First-principles data

compound	space group	case	functional	calculated smallest valence-to-conduction band gap at the same k-point [eV]
Sr2AlBiO6	I4/m	(100) surface, 5.6 Å film	DFT-LDA	1.134